Simulation summary

Formula; Space group; Functional; Interlayer sliding barrier [meV Å⁻²]; Interlayer sliding barrier (at the harder gap if there are two) [meV Å⁻²]
CeBiOS₂; P4/nmm, no. 129; r2SCAN+rVV10; 14.74; 14.74